SnZr$_2$Ba$_3$O$_9$ (space group P4/mmm), 4 GPa
functional: PBE
volume per atom: 15 Å^3/atom

TiRb$_4$Se$_4$ (space group P-43m), cell parameters taken from Cs$_4$TiSe$_4$
functional: PBEsol
mean nearest-neighbour (NN) spacing: 2.872 Å
mean distance between the rubidium site and the 10 closest atoms: 3.844 Å

ordered In$_{0.25}$Ga$_{0.75}$Te (space group P3m1)
functional: PBE0@PBE
calculated minimum direct energy gap: 1.467 eV

MoWSTe$_3$ (space group Imm2), (010) biaxial strain, ε = -2%
functional: LDA
strain energy per atom: 11.24 meV atom⁻¹
mean in-plane normal stress in the tension-positive convention: -4.098 GPa